First-principles data

According to r2SCAN ΔSCF on r2SCAN+rVV10 geometries, a C atom (in C3H8AlO2; bonded to 3 H and C; one of 2 alike) of the adsorbed product of the step O-AlMe(OiPr)* + H2O → O-Al(OH)(OiPr)* + CH4 (earlier: AlMe2(OiPr) monomer binds at O-H and loses Me as CH4) on α-cristobalite SiO2(101) with 4.9 single silanols per nm² (coverage 0.61 per nm²) (remark: its lab check passed, but had no case like this; the product may have lower forms) has a core-level C 1s binding energy (from the vacuum level of the adsorbate-free surface, calibrated to one measured line) of 290.06 eV.
According to HSE06 ΔSCF on r2SCAN+rVV10 geometries, a C atom (in C4H12NSi; bonded to 3 H and N; one of 2 alike) of the adsorbed product of the step SiMe2(NMe2)2 → SiMe2(NMe2)* + NMe2* on bare alpha-Al2O3 (0001) (coverage 0.73 per nm²) (remark: its lab check passed, but had no case like this; the product may have lower forms) has a core-level C 1s binding energy (from the vacuum level of the adsorbate-free surface, calibrated to one measured line) of 290.72 eV.
According to r2SCAN ΔSCF on r2SCAN+rVV10 geometries, a C atom (in CO; bonded to O, and to Ru of the surface) of reacted COS (split into CO (on Ru) and S (on Ru)) on clean Ru(0001) surface (coverage 0.99 per nm²) (remark: its lab check passed, but had no case like this; other products may be lower) has a core-level C 1s binding energy (from the Fermi level, calibrated to one measured line) of 285.59 eV.
According to HSE06 ΔSCF on r2SCAN+rVV10 geometries, a C atom (in C5HF6O2; bonded to 3 F and C; one of 2 alike) of reacted hexafluoroacetylacetone (enol) (split into C5HF6O2 (on Hf) and H (on O)) on amorphous HfO2 with 6.7 OH per nm² (coverage 0.84 per nm²) (remark: its lab check passed, but had no case like this; one small patch, and a learned potential made the glass; other products may be lower) has a core-level C 1s binding energy (from the vacuum level of the adsorbate-free surface, calibrated to one measured line) of 297.20 eV.
According to RPBE ΔSCF on r2SCAN+rVV10 geometries, a C atom (in C2H5Zn; bonded to 2 H, C and Zn) of the adsorbed product of the step ZnEt2 → ZnEt* + Et* on clean Mo(110) surface (coverage 0.89 per nm²) (remark: its lab check passed, but had no case like this; the product may have lower forms; a charge-transfer final state, so the main line may lie higher) has a core-level C 1s binding energy (from the Fermi level, calibrated to one measured line) of 283.26 eV.